At the DFT-r2SCAN level, WCr [#129] shows a density of electronic states g(E) within roughly 0.2 eV on either side of the Fermi level of 0.530 states/eV per atom and an average vF of 4.172 10⁵ m/s.